| formula | method | interfacial energy [J/m2] |
|---|---|---|
| LaRu2 on GaAs(001) | r2SCAN | -1.83 |
| Pt3In on ZnO(000-1) | r2SCAN | 0.83 |
| NiGe/F-terminated diamond(001) interface | r2SCAN | -2.61 |
| ZrZn2/6H-SiC(0001) interface | r2SCAN | 1.16 |
| α-FeSi2/Si(001) interface, with Zn segregation | r2SCAN | 1.20 |
| α-FeSi2/Ge(111) interface | r2SCAN | 1.75 |
| NbPtSi/Si(001) interface | r2SCAN | 0.65 |
| PtSb/ZnO(10-10) interface | r2SCAN | 1.10 |